DFT results

substitutional F on the O site in amorphous In-Ga-O (In:Ga = 2:1), at an O site originally bonded to In at 2.12 Å, In at 2.15 Å, In at 2.24 Å, In at 2.26 Å by DFT-r2SCAN (remark: a learned potential made the glass; not checked against measurements; one site in one model; in a larger cell the conduction band may take its electrons) → (−1/+1) thermodynamic transition level below the conduction band edge -1.26 eV
cubic boron nitride [F-43m, No. 216], in tension along [110], other stresses relaxed by DFT-r2SCAN → ΔV/V0 at 1% tensile strain 0.8 %, ΔV/V0 at 2.5% tensile strain 2.0 %, ΔV/V0 at 5% tensile strain 3.9 %, ΔV/V0 at 7.5% tensile strain 5.8 %, ΔV/V0 at 10% tensile strain 7.7 %, ΔV/V0 at 12.5% tensile strain 9.6 %
reaction CCHC* → CHC* + C* on Ru(0001) precovered with 3.9 CN per nm², 1.02 nm² cell by optB88-vdW//rev-vdW-DF2 (remark: the same calculation in rev-vdW-DF2 missed its lab check on clean surfaces' barriers; the layer rearranges into a higher form than its reference, and a lower one may exist) → transition-state energy relative to the adsorbed reactant 1.14 eV
cubic hafnium nitride [Fm-3m, No. 225], Co diffusing interstitially by DFT-r2SCAN → net atomic charge of Co from Bader analysis, lowest-energy state -1.51 e, Co magnetic moment in the lowest-energy configuration 0.0 μ_B, relaxation volume in the lowest-energy state 20.6 Å3, closest Co-N contact in the lowest-energy structure 1.80 Å, closest Co-Hf contact in the lowest-energy structure 2.29 Å
β-gallium oxide, F(O)–V(O) complex, in its lowest form at each charge by DD-r2SCAN (remark: the pair may not be bound; its two charges lie on unlike sites or axes; not checked against measurements) → (+1/+3) thermodynamic transition level above the valence band edge 2.94 eV, pressure coefficient of the (+3/+1) transition level relative to the valence band maximum -19 meV/GPa, pressure coefficient of EC − ε(+3/+1) 64 meV/GPa
gas-phase reaction Al(CH3CH(CH3)O)(CH3)2 + HOSiH2OSiH2OH → Al(OSiH2OSiH2OH)(CH3)2 + CH3CH(CH3)OH, path: proton relay through the neighboring OH; second reactant: a molecular model of a pair of neighbouring silanols; surface modeled: silica by transition-state theory with Eckart tunneling on ωB97M-V//ωB97X-D3(BJ) (remark: not checked against measurements; in ωB97M-V at 300 °C it's limited by collisions, so only an upper bound; the direct proton transfer may be lower; overstated, as the saddle lies below the reactants) → log10 of the bimolecular rate constant in cm³/(molecule·s) at 100 °C (high-pressure limit) -9.5, log10 of the bimolecular rate constant in cm³/(molecule·s) at 200 °C (high-pressure limit) -9.5, log10 of the bimolecular rate constant in cm³/(molecule·s) at 300 °C (high-pressure limit) -9.6, log10 of the bimolecular rate constant in cm³/(molecule·s) at 400 °C (high-pressure limit) -10.5
gas-phase dissociation GaH(OMe)2⁻ → Ga(OMe)2 + H⁻ by ωB97M-V//ωB97X-D3(BJ) (remark: not checked against measurements) → E_diss at 0 K 2.99 eV
freestanding (111)-oriented cubic Fm-3m HfO2 thin film with a thickness of 3 cation layers, bare, held to its symmetry by one-shot HSE06 on r2SCAN+rVV10 orbitals and geometries (remark: not checked against measurements) → parent bulk phase energy with the monoclinic (P21/c) bulk set to zero 238.1 meV per cation
amorphous Al2O3 film surface with an areal OH density of 7.2/nm², reaction [C2H2N3]H* + MoCl5 → [C2H2N3]MoCl4* + HCl at a full inhibitor layer of 1,2,4-triazole (bound by triazole + OH* → C2H2N3* + H2O; 2.7 per nm²), 1.11 nm² cell, gas at 10 Pa by transition-state theory on optB88-vdW//r2SCAN+rVV10 (remark: not checked against measurements; one patch of a glass that a learned potential made; the slab has a lower form; with estimated vibrations) → log10 of the site-normalised net rate (s⁻¹) at 250 °C, parallel reactions not considered -13.3, log10 of the site-normalised net rate (s⁻¹) at 400 °C, parallel reactions not considered -8.2, log10 of the site-normalised net rate (s⁻¹) at 550 °C, parallel reactions not considered -6.7
4H-silicon carbide, migration of the B(Si)–V(Si) pair, path: the lowest for long-range travel within one plane, charge 0 by DFT-r2SCAN (remark: a rival form or path lies close; the supercell may bias an open shell's anisotropy; not checked against measurements) → lowest principal value of the migration dipole tensor, P_saddle − ⟨P_ground⟩ with the ground state averaged over its orientations (positive when it dilates the lattice) 1.7 eV, middle eigenvalue of ΔP = P_saddle − ⟨P_ground state⟩, with ⟨ ⟩ the average over orientations (positive for lattice expansion) 26.4 eV, highest principal value of the activation elastic dipole tensor (saddle point minus orientation-averaged ground state, positive for expansion) 31.0 eV
CHCHCHC(ads) → CCHCHC(ads) + H(ads) on the W(110) surface by rev-vdW-DF2 → TS C···H distance (bond cleavage) 1.53 Å, ν‡ (magnitude of the imaginary frequency, fixed slab) 1114 cm⁻¹, transition-state net Bader charge of the adsorbate -1.99 e, ZPE correction to the forward barrier -0.12 eV
amorphous Si:H at 10 at.% H concentration (cell composition H12Si108), one CO molecule, at one cell's lowest site, centred 2.34 Å from the nearest atom of the undisturbed glass, closest contact C to H 2.35 Å by r2SCAN+rVV10 (remark: not checked against measurements; a learned potential made the glass; for the intact gas, which may also react with the glass) → incorporation energy relative to the isolated gas species (negative if bound) -0.03 eV, ZPE correction to the solution energy 0.03 eV
interstitial C defect in the near-interface region of a SiO2/4H-SiC(1-100) stack, 0.9 Å into the 4H-SiC from interface 1, bonded to 3 C at charge +2, bonded to 3 C + 1 Si at charge -4 by TASK (remark: one site in one model; a metastable level in HSE06; includes a wider rearrangement of the stack; the defect moves or rebonds away from this site; not converged with the cell's size; an unsure charge correction; the same calculation in HSE06 missed its lab check) → (-1/-2) charge transition level above the VBM of 4H-SiC 0.75 eV
amorphous InGaZnO4, O atom (neighbours Zn at 1.94 Å (which has 4 O), Zn at 1.97 Å (4 O), In at 2.16 Å (4 O), In at 2.16 Å (5 O); 2.74 Å from the defect) at an O vacancy holding two H (charge 0; as two H on metals; the missing O was bonded to 1 In, 1 Ga and 1 Zn; nearest metals Ga at 1.9 Å, Zn at 2.3 Å, In at 2.5 Å, Ga at 2.8 Å and Ga at 3.1 Å) by LAK on r2SCAN geometries (remark: such values missed their lab check; a learned potential made the glass; includes a lasting rearrangement of the glass) → nuclear quadrupole coupling constant C_Q of ¹⁷O 1.66 MHz, asymmetry ηQ of the quadrupole coupling tensor 0.71
gas-phase reaction Al(CH3CH(CH3)O)(CH3)2 + Si(NH2)(OSiH3)3 → Al(NHSi(OSiH3)3)(CH3CH(CH3)O)(CH3) + CH4, second reactant: a molecular model of an amino group on oxide; surface modeled: silicon oxynitride by PBE0-D3(BJ)//ωB97X-D3(BJ) (remark: not checked against measurements; the new group bends back onto the metal, which a surface may not allow) → ΔH_rxn at 298 K -133.2 kJ/mol
the reaction MoF5(g) + 5/8 Si2H6(g) → Mo(s) + 5/4 SiF4(g) + 15/8 H2(g) by rev-vdW-DF2 (remark: this method missed its lab check, putting depositions too far uphill) → reaction energy from total electronic energies -5.89 eV, ΔG_rxn (200 °C, each gas at 1 bar) -6.38 eV, ΔG_rxn (300 °C, each gas at 1 bar) -6.48 eV, ΔG_rxn (400 °C, each gas at 1 bar) -6.57 eV
bare CoSi2(111), ending in a Si-Co-Si trilayer, tetrakis(dimethylamido)hafnium adsorbed, 1.10 nm² cell by optB88-vdW//r2SCAN+rVV10 (remark: not checked against measurements) → energy change on adsorption of the intact molecule (negative if bound) -3.08 eV
gaseous ZrCl2(NMe2)2⁻, doublet, anion of: dichlorobis(dimethylamido)zirconium by ωB97X-D3(BJ) → E_ZPE 4.458 eV
gas-phase dissociation tBu-amd → (CH3)3CNCNC(CH3)3 + CH3, parent molecule: the neutral radical of the N,N'-di-tert-butylacetamidinato ligand by PBE0-D3(BJ)//ωB97X-D3(BJ) (remark: not checked against measurements) → BDE(0 K) 0.68 eV
Ni at the Σ5 (210)[001] symmetric tilt grain boundary of Rh (fcc), substituting for Rh, 1.24 solute atoms per nm² by DFT-r2SCAN (remark: the functionals differ on the solute's moment) → Ni solute magnetic moment 0.77 μ_B
amorphous SiO2 with a methylated surface, used as a model of SiOCH, having 2.8 Si-CH3 and 1.4 OH per square nanometer, reaction O-H* + Si(nBu)(OH)3 → O-Si(nBu)(OH)2* + H2O (Si(nBu)(OH)3 = butyltrihydroxysilane), 1.45 nm² cell, gas at 10 Pa by transition-state theory on ωB97M-V//r2SCAN+rVV10 (remark: r2SCAN+rVV10 missed its lab check on sticking probabilities; one patch of a glass that a learned potential made; the slab may have a lower form; with estimated vibrations) → Arrhenius activation energy referenced to the adsorbed state at 250 °C 1.38 eV, log k (base 10, k in s⁻¹) for the surface reaction from the adsorbed state at 250 °C -0.8, log10 of the reverse rate constant in s⁻¹ at 250 °C 2.5, log10 of the fraction of impinging molecules that react at 250 °C -10.4
an isolated pair of neutral Li and Cd atoms, lowest electronic state found, head-on collision, by centre-of-mass energy by scalar-relativistic r2SCAN (remark: not checked against measurements) → r_min at 1 eV 2.002 Å, r_min at 3 eV 1.687 Å, r_min at 10 eV 1.310 Å, r_min at 30 eV 1.016 Å, r_min at 100 eV 0.740 Å, r_min at 300 eV 0.513 Å
β-Si3N4(0001) with 6.0 NH2 and 6.0 NH per nm², surface Si atom (bonded to 3 N, and to F of the adsorbate; 1.5 Å below the adsorbate-free surface's top heavy atom) beside reacted F2 (split into FH2N (with NH2 from the slab, with no bond to the surface) and F (on Si)), coverage 0.67 per nm² by r2SCAN+rVV10 (remark: other products may be lower) → min. Si-N bond distance 1.70 Å, Si-N bond length (max) 1.72 Å, d(Si–F_ads) 1.61 Å
deformation-type intrinsic stacking fault (I2) on (0001) in a random hcp Ru0.667Rh0.333 alloy, without segregation by RPBE on r2SCAN geometries (remark: the same calculation in r2SCAN missed its lab check) → stacking-fault energy γSF 325 mJ/m²
reaction AlCpCl* → AlCl* + (Cp)* on Al/Ni-terminated NiAl(110) by RPBE//rev-vdW-DF2 → transition-state energy relative to the adsorbed reactant 0.75 eV
the gas-phase protolysis GeCl4 + HCOOH → GeCl3OCHO + HCl by ωB97M-V//ωB97X-D3(BJ) (remark: this method missed its lab check on activation energies) → activation enthalpy at 298 K relative to the separated reactants on the singlet surface 71.6 kJ/mol
the reaction Ir(cyclo[C(CHCH3)CHCHCHCH])(cod)* → Ir(cod)* + cyclo[C(CHCH3)CHCHCHCH]* on Al/Ir-terminated IrAl(110), cod: 1,5-cyclooctadiene by r2SCAN+rVV10//rev-vdW-DF2 (remark: this method puts whole depositions too far uphill) → reaction energy E_rxn, non-interacting separate adsorbates -1.06 eV
the aqueous equilibrium [La(HO2)(H2O)7]²⁺ + HO2⁻ ⇌ [La(HO2)2(H2O)5]⁺ + 2 H2O, ligand, in any protonation state: peroxide by LC-ωPBE-D3(BJ)/SMD//B3LYP-D4 with no outer waters (remark: the same calculation in ωB97M-V/SMD missed its lab check; the method's mean absolute error on like measurements is 8.8 log units) → base-10 logarithm of the binding constant K at 25 °C 8.0
amorphous In-Ga-Zn-O (In:Ga:Zn = 2:1:1), H atom (of a hydroxyl; nearest O at 0.976 and 1.93 Å; its O has In at 2.07 Å (which has 5 O), Zn at 2.15 Å (4 O)) at an O vacancy holding two H (charge +2; as one H on metal and a hydroxyl; the missing O was bonded to 2 In and 2 Zn; nearest metals Zn at 1.9 Å, In at 2.2 Å, In at 2.2 Å, Zn at 2.6 Å and Zn at 3.5 Å) by DFT-r2SCAN (remark: such values missed their lab check, which had only other elements; a learned potential made the glass) → C_Q (e²qQ/h) of ²H 0.260 MHz, asymmetry ηQ of the quadrupole coupling tensor 0.07
isolated neutral Li–Te atom pair, lowest electronic state found, classical scattering by the repulsive part of the potential, by centre-of-mass energy by scalar-relativistic ωB97M-V (remark: not checked against measurements) → momentum-transfer cross section at 100 eV 2.27 Å², momentum-transfer cross section at 300 eV 1.20 Å², momentum-transfer cross section at 1000 eV 0.502 Å², momentum-transfer cross section at 3000 eV 0.200 Å²
amorphous In-Ga oxide (In:Ga = 1:1), mean spectrum of 32 random O atoms, defect-free, 1 eV broadening, energy scale calibrated to ZnO's measured peak by LAK with a full core hole on r2SCAN geometries (remark: such values missed their lab check; a learned potential made the glass) → E_onset (O K-edge, σ = 0.25 Mb) 531.88 eV, O K-edge XAS centroid (528–548 eV) 538.52 eV, O K-edge XANES peak energy (peak 1 of 2) 534.4 eV, photon energy of O K-edge absorption peak 2 of 2 537.7 eV
an isolated pair of neutral S and V atoms, lowest electronic state found, relative to the separate atoms by scalar-relativistic ωB97M-V (remark: not checked against measurements) → interaction potential at an internuclear distance of 1.1 Å 41.68 eV, interaction potential at an internuclear distance of 1.2 Å 26.33 eV, interaction potential at an internuclear distance of 1.3 Å 15.52 eV, interaction potential at an internuclear distance of 1.4 Å 8.183 eV, interaction potential at an internuclear distance of 1.5 Å 3.344 eV, interaction potential at an internuclear distance of 1.6 Å 0.195 eV